{"compound": "β-Si3N4(0001) with 6.0 NH2 and 6.0 NH per nm²", "system": "band of the antisymmetric N-H stretch of weakly hydrogen-bonded NH2 bonded to Si (2 modes per cell) at the reacting site before the step N-H* + SiMe2(NMe2)2 → N-SiMe2(NMe2)* + HNMe2, 1.5 nm² cell", "method": "rev-vdW-DF2", "remark": "not checked against measurements", "infrared intensity I⊥ (per cell, field perpendicular to the surface plane) [km/mol]": 7.2}
{"compound": "slab model of the orthorhombic Pca21 ZrO2 (100) surface (free-standing, 2 cation layers)", "system": "polar c axis, optimized in-plane lattice constants, as-cut surface areas used, unpassivated", "method": "r2SCAN+rVV10", "remark": "not checked against measurements; the film left that phase as it relaxed, and what it became depends on the search", "lower principal in-plane strain from the bulk's lattice (positive if tensile) [%]": -8.31, "higher principal in-plane strain from the bulk's lattice (positive if tensile) [%]": 9.86, "energy gained by relaxing the in-plane lattice [meV per cation]": 434.8}
{"compound": "amorphous In-Ga-Zn oxide (In:Ga:Zn = 1:4:1)", "system": "Ga atom (bonded to 4 O; 3.92 Å from the defect) at an O vacancy holding two H (charge +2; as one H on metal and a hydroxyl; the missing O was bonded to 1 In and 2 Ga; nearest metals Ga at 1.6 Å, Ga at 2.0 Å, In at 2.6 Å, Ga at 3.2 Å and Ga at 3.3 Å)", "method": "r2SCAN meta-GGA", "remark": "not checked against measurements; a learned potential made the glass; without the cell's charged background, about 0.2 eV higher per unit of positive charge; with the core hole its sign may differ", "initial-state Ga 1s binding energy relative to the average for gallium in the defect-free film [eV]": 0.40, "defect-induced initial-state shift in the Ga 1s binding energy of the same atom [eV]": 0.15}
{"compound": "Mo(NH)I* decomposition to Mo(NH)* + I* over Mo/N-terminated β-Mo2N(001)", "method": "rev-vdW-DF2", "remark": "the program warned about an electronic state", "Mo–I distance in the transition state, breaking bond [angstrom]": 3.59, "modulus of the imaginary harmonic frequency of the transition structure on a rigid slab [1/cm]": 36, "transition-state net Bader charge of the adsorbate [e]": -0.73, "zero-point energy contribution to the forward activation barrier [eV]": -0.02}
{"compound": "amorphous In-Ga-Zn-O (In:Ga:Zn = 2:2:1)", "system": "Ga atom (neighbours O at 1.82, 1.83, 1.88 and 1.92 Å; nearest metal Ga at 3.08 Å; 2.44 Å from the defect) at interstitial H (charge 0; as H on metal; nearest metals In at 2.3 Å, Ga at 2.3 Å, In at 2.4 Å, Ga at 2.4 Å and Ga at 2.9 Å)", "method": "LAK on r2SCAN geometries", "remark": "a learned potential made the glass; the isotropic part lacks core polarization; this form is never the stable one in HSE06", "⁶⁹Ga isotropic HFC constant [MHz]": -49.0, "⁶⁹Ga hyperfine tensor eigenvalue closest to zero [MHz]": -47.7, "principal ⁶⁹Ga HFCC (middle in magnitude) [MHz]": -49.2, "⁶⁹Ga hyperfine principal value (largest in magnitude) [MHz]": -50.3}
{"compound": "Si0.5Ge0.5(100), with OH on each dimer's Si and H on its Ge, on alternate sides of the row", "system": "reaction O-H* + HfCl4 → O-HfCl3* + HCl (first ligand exchange), 1.22 nm² surface cell", "method": "HSE06-D3(BJ)//r2SCAN+rVV10", "remark": "not checked against measurements; one random arrangement of the alloy", "reactant adsorption energy (negative if bound) [eV]": -1.34, "E_rxn (separated products vs. separated reactants) [eV]": -0.56, "reaction energy from separated reactants to adsorbed products, before desorption [eV]": -1.00, "energy cost of desorbing the gaseous product from the surface [eV]": 0.44}
{"compound": "TiN(111) surface with a full O monolayer at bulk-continuation N sites, one in three O present as O-H", "system": "reaction O-H* + CoCp2 → O-Co(C5H5)* + CpH (CoCp2 = bis(cyclopentadienyl)cobalt), 0.93 nm² supercell", "method": "r2SCAN+rVV10", "remark": "this method missed its lab check on barriers; from a constrained structure, not a true saddle", "activation barrier from the adsorbed state [eV]": 0.70, "apparent barrier (transition state vs. separated reactants) [eV]": -0.23}
{"compound": "reaction SiCl3(SH)(g) + e⁻ → SiCl3⁻(g) + SH(g)", "method": "PBE0-D3(BJ)//ωB97X-D3(BJ)", "remark": "not checked against measurements", "Eth (thermochemical, 0 K) [eV]": 0.92}
{"compound": "amorphous HfO2 film surface with an areal OH density of 6.7/nm²", "system": "reaction O-H* + HfCp(NMe2)3 → O-Hf(C5H5)(NMe2)2* + HNMe2 (HfCp(NMe2)3 = (cyclopentadienyl)tris(dimethylamido)hafnium) at a full inhibitor layer of hexanethiol (bound by HexSH + OH* → C6H13S* + H2O; 4.2 per nm²), 10 Pa gas pressure, 1.19 nm² cell", "method": "transition-state theory on rev-vdW-DF2//r2SCAN+rVV10", "remark": "not checked against measurements; from a constrained structure, not a true saddle; one patch of a glass that a learned potential made; the final products' energy is unknown; with estimated vibrations", "log₁₀ of the net reaction rate per surface site (s⁻¹) at 150 °C, side reactions ignored": -66.7, "log₁₀ of the net reaction rate per surface site (s⁻¹) at 250 °C, side reactions ignored": -55.3, "log₁₀ of the net reaction rate per surface site (s⁻¹) at 350 °C, side reactions ignored": -47.6}
{"compound": "isolated neutral B–Sr atom pair", "system": "most stable electronic state found", "method": "scalar-relativistic r2SCAN", "ε_HOMO(R = 0.4 Å) [eV]": -3.50, "ε_HOMO(R = 0.45 Å) [eV]": -3.55, "ε_HOMO(R = 0.5 Å) [eV]": -3.73, "ε_HOMO(R = 0.6 Å) [eV]": -3.86, "ε_HOMO(R = 0.7 Å) [eV]": -4.58, "ε_HOMO(R = 0.8 Å) [eV]": -4.32}
{"compound": "gas-phase dissociative electron attachment e⁻ + GeH3(OiPr) → GeH3 + OiPr⁻", "method": "r2SCAN-D4//ωB97X-D3(BJ)", "remark": "not checked against measurements", "Eth (thermochemical, 0 K) [eV]": 1.82}
{"compound": "a-InZnO (In:Zn = 2:1)", "system": "O atom (neighbours Zn at 1.86 Å (which has 4 O), In at 2.04 Å (5 O), In at 2.13 Å (6 O); 2.33 Å from the defect) at an O vacancy holding two H (charge +1; as two H on metals; the missing O was bonded to 3 In and 1 Zn; nearest metals In at 2.2 Å, In at 2.2 Å, In at 2.5 Å, Zn at 2.6 Å and In at 3.3 Å)", "method": "HSE06 on r2SCAN geometries", "remark": "a learned potential made the glass; the structure isn't a minimum in HSE06; this form is never the stable one in HSE06", "¹⁷O Fermi contact term [MHz]": -34.1, "principal ¹⁷O HFCC (smallest in magnitude) [MHz]": -12.5, "¹⁷O hyperfine coupling Ayy (intermediate-magnitude principal value) [MHz]": -13.2, "largest-magnitude principal value of the ¹⁷O hyperfine tensor [MHz]": -76.7}